Calculated properties

Na5LiBi2 (space group R3m)
functional: r2SCAN+rVV10
magnetic moment per atom: 0.00 Bohr magnetons per atom

Rb₂AgInBr₆ (space group R-3, no. 148)
functional: r2SCAN+rVV10
magnetic moment per atom: 0.00 Bohr magnetons per atom